Within GGA-PBEsol, ScRhPdCd (F-43m) (fixed ScRhNiCd cell) is found to have a lowest optical phonon at the zone centre (negative if imaginary) of 159.1 cm⁻¹.